First-principles data

With r2SCAN+rVV10, we obtain for triclinic Ag₂Se₃Si (No. 2) a volume per atom of 23 A^3/atom.
With r²SCAN, we obtain for orthorhombic Be₃CaO₄ (No. 40) a volumetric mass density of 2.83 g/cc, a formation energy ΔEcp relative to the most competing phases of 65 meV atom⁻¹ and a cohesive energy of 6.08 eV per atom.
Calculations on orthorhombic GeS₂Sn (No. 26) with HSE06 yield a computed Eg (direct) of 1.66 eV.
Calculations on the (100) surface of cubic Mo₃Sb₇ (No. 229) with r²SCAN yield a surface energy σ of 0.9 J/m2.
With r2SCAN+rVV10, we obtain for rhombohedral LaO₂Rb (No. 166) a volumetric mass density of 5.46 g/cc, a formation energy ΔEcp relative to the most competing phases of -106 meV atom⁻¹ and a cohesive energy of 5.56 eV per atom.
Calculations on NaInO2 (I41/amd) with r²SCAN yield a volumetric mass density of 5.84 g/cc and a cohesive energy of 4.11 eV per atom.
With r²SCAN, we obtain for cubic As₂Ge₅Ru₃ (No. 217) a net spin moment of 0.0 μ_B/atom.
Calculations on hexagonal LaSi₂ (No. 191) with PBE yield a volume per atom of 22 A^3/atom.
With r²SCAN, we obtain for TaV₂ Laves phase (No. 227) a volumetric mass density of 10.50 g/cc, a formation energy ΔEcp relative to the most competing phases of 15 meV atom⁻¹, a cohesive energy of 5.89 eV per atom and a D(EF) of 1.72 per eV per atom.
With HSE06+D3, we obtain for Cu4TeI2 (P-3m1) a net spin moment of 0.0 μ_B/atom.
With a learned potential, on slabs that it relaxed and DFT didn't, we obtain for rhombohedral GdLiO₂ (No. 166) (face: (0 0 1)) an area-weighted surface energy of the Wulff shape (MLIP-relaxed slabs, no DFT relaxation) of 0.93 J/m2, a surface area share of the dominant form in the equilibrium morphology (slabs relaxed by ML potential, not DFT) of 43 %, a flatness of the equilibrium crystal shape from slabs relaxed with a machine-learning potential rather than DFT of 1, an equilibrium morphology elongation (slabs optimised with an ML potential, not with DFT) of 1.03, a sphericity of the equilibrium crystal shape from slabs relaxed with a machine-learning potential rather than DFT of 0.91 and an area fraction of {001} facets in the Wulff shape (MLIP-relaxed slabs, no DFT relaxation) of 21 %.
Calculations on orthorhombic AlInS₃ (No. 62) with r2SCAN+rVV10 yield a volume per atom of 23 A^3/atom.